atomic I adsorbed on Rh(111) precovered with 6.0 Cl per nm² (1.01 nm² cell) was studied in rev-vdW-DF2, where its net charge of the adsorbed species by Bader analysis equals 0.04 e, its Δφ on adsorption equals -0.02 eV and its top harmonic vibrational frequency of the adsorbed species equals 129 cm⁻¹.
Within rev-vdW-DF2, chd adsorbed on Ru(0001) precovered with 7.9 CO per nm² (1.02 nm² cell, chd: 1,3-cyclohexadiene) is found to have a net charge of the adsorbed species by Bader analysis of -0.02 e, a Δφ on adsorption of -0.51 eV and a top harmonic vibrational frequency of the adsorbed species of 3173 cm⁻¹.